Simulation summary

## Zr5Si3Bi (P63/mcm)
DFT (r2SCAN) results
DOS(EF) (with SOC): 0.37 per eV per atom

## CaSb2F8 (C2/m)
r²SCAN+rVV10 shifted to the HSE06 gap results
refractive index at 589 nm at 16° to the c axis: 1.60
index of refraction for b-polarized light (589 nm): 1.67
refractive index for 589 nm light polarised at an angle of 33° to the a-axis: 1.68

## C14H4N4O2S2 (P21/c)
r²SCAN+rVV10 results
electron effective mass me* along the a direction: 2.4 m0
b-axis electron effective mass: 4.2 m0

## indium telluride In3Te (R-3m)
r²SCAN+rVV10 results
DOS(EF) (with SOC): 0.38 per eV per atom

## barium titanium tantalum oxide Ba2Ti3Ta4O18 (P21/c)
r²SCAN shifted to the HSE06 gap results
lowest photon energy with direct absorption coefficient α_dir ≥ 1 μm⁻¹: 4.78 eV
calculated absorption onset energy minus bandgap: 0.22 eV
lowest photon energy with direct absorption coefficient α_dir ≥ 10 μm⁻¹: 5.06 eV
direct contribution to the absorption coefficient at 589 nm: 0.00 per μm
ideal solar cell efficiency for a 0.5 μm thick absorber with direct absorption only: 0.0 %

## YCuGeSe3 (Cmcm)
DFT (r2SCAN) results
selenium 4p occupation number per atom: 4.6
band center ε_4p − E_VBM of occupied Se states: -2.90 eV

## aluminum bromide AlBr3 (P21/c)
r²SCAN+rVV10 results
energy above the hull (EAH): 26 meV per atom
cohesion energy: 3.27 eV per atom
ρ: 3.46 g cm⁻³
expt.: cohesive energy 2.95 eV per atom (heats of formation), density 3.2 g/cm³ (given as relative density)

## CsGd(NH2)4 (Cc)
DFT (r2SCAN) results
net magnetization: 0.0 Bohr magnetons per atom

## yttrium iridium fluoride YIrF6 (R-3)
DFT (r2SCAN) results
yttrium 4d occupation number per atom: 0.9
band center ε_4d − E_VBM of occupied Y states: -5.70 eV
iridium 5d occupation number per atom: 6.9
band center ε_5d − E_VBM of occupied Ir states: -1.71 eV
fluorine 2p occupation number per atom: 5.6
band center ε_2p − E_VBM of occupied F states: -5.14 eV

## intermetallic NiCu4Zn15 (P4/mmm)
DFT (r2SCAN) results
D(EF): 0.21 per eV per atom

## lanthanum nickel zinc carbide La2NiZnC (P4/mmm)
DFT (r2SCAN) results
E_f: -0.3 eV per atom

## rubidium uranium tantalum oxide Rb2UTa3O12 (R-3m)
DFT (r2SCAN) results
magnetization: 0.028 T
degree of spin polarisation at the Fermi energy: -39 %

## Rb2MnTeO6 (P-31c)
r²SCAN+U results
electron effective mass: 12.00 m0

## scandium hafnium copper germanide Sc2HfCu4Ge4 (Immm)
DFT (r2SCAN) results
ε2^inter(3 eV): 18
ε2^inter(5 eV): 11

## layered perovskite Rb2MnF4
r²SCAN+U results
net magnetization: 0.0 Bohr magnetons per atom

## chromium cobalt indium carbide CrCo2InC (P4/mmm)
DFT (r2SCAN) results
mean ε2 over 800–2500 nm (interband only, no Drude term): 20